Q: What does PBEsol give for a neutral vacant arsenic site (VAs) in Ba5As2 [P-1, triclinic] (28-site supercell, μ_As at the As-rich limit)?
A: The defect formation energy is 3.1 eV.

Q: What does mBEEF give for ordered SrPb2Te0.5Se2.5 [C2, monoclinic]?
A: The hole mass (harmonic mean over directions) is 0.241 m_e.